Calculated properties

## orthorhombic Ba₂SiS₄ [Pnma, orthorhombic]
hybrid DFT (HSE06) results
theoretical energy band gap: 4.10 eV